Simulation summary

When GaPtSc (Pnma, No. 62) ((100) top surface, current along [010], single crystal with fully diffuse surfaces) is calculated with r2SCAN + a Boltzmann size-effect model (remark: not checked against measurements; its bulk resistivity comes from a calculation that missed its lab check), the 295 K resistivity of a square nanowire, 5 nm × 5 nm cross-section is 51.0 μΩ-cm, the 295 K resistivity of a square nanowire, 10 nm × 10 nm cross-section is 38.7 μΩ-cm and the 295 K resistivity of a square nanowire, 20 nm × 20 nm cross-section is 32.7 μΩ-cm. We ran r2SCAN + a Boltzmann size-effect model on Ag2Ca (Imma, No. 74) ((101) top surface, current along [11-1], single crystal with fully diffuse surfaces) (remark: not checked against measurements; its bulk resistivity comes from a calculation that missed its lab check) and found that its 295 K resistivity of a square nanowire, 5 nm × 5 nm cross-section is 43.2 μΩ-cm, its 295 K resistivity of a square nanowire, 10 nm × 10 nm cross-section is 25.7 μΩ-cm and its 295 K resistivity of a square nanowire, 20 nm × 20 nm cross-section is 16.9 μΩ-cm.